MgCd2In2As2Se2S (space group Imm2) was studied in DFT (r2SCAN), where its net moment equals 0.00 μB per atom. SrHfS3 (space group R-3) was studied in hybrid DFT (HSE06), where its calculated least direct gap equals 3.51 eV. Within DFT-LDA, PdBe2 (space group Fd-3m) is found to have an energy of formation of -0.43 eV per atom. La6Al16Sn16Sb21 (space group P-3m1) was studied in DFT (r2SCAN), where its shear modulus equals 28 GPa and its Young's modulus equals 71 GPa. Sr3SnI2 (space group C2/m) (temperature: 900, bands: hse06, carriers: electrons, doping: 19) was studied in phonons at Γ and the response to a field (r2SCAN+rVV10), where its static permittivity, as AMSET was given it equals 13.9 and its polar phonon's effective energy equals 15 meV. The (100) face of HfTaNi (space group P4/mbm) (without spin polarization) was studied in DFT (r2SCAN), where its surface energy equals 2.50 J/m². Within DFT (r2SCAN), LiZrSe2 (space group P-3m1) is found to have a contrast of the reflectance between polarisations at 555 nm of 6 points. Within DFT (r2SCAN), Zr6C2ON2 (space group C2/m) is found to have a bulk modulus of 206 GPa.